Simulation summary

Crystal  Symmetry  Method  B0 [GPa]
InSn3Sb  R-3m  r²SCAN+rVV10  45